DFT results

Q: What does rev-vdW-DF2 give for SiH on SiCl-precovered Mo(110) (7.1 SiCl/nm²) (1.12 nm² of surface per periodic cell)?
A: The shortest Si–Mo bond length between adsorbate and surface is 2.46 Å and the r(Si–H) within the adsorbate is 1.49 Å.